Simulation summary

We ran PBE on cubic BaSrZrTiO6 [F-43m] (remark: doubtful: the cell and its end members may not have kept one structure) and found that its mixing energy relative to BaSrTi2O6 and BaSrZr2O6 in the I4mm structure is 1.641 meV/atom.